Calculations on MnCo8 (I4/mmm, no. 139) with r2SCAN meta-GGA yield a B_0 of 195 GPa. Calculations on CuNiF8 (C2/c, no. 15) with r2SCAN meta-GGA yield a calculated VBM–CBM gap of 0.3 eV.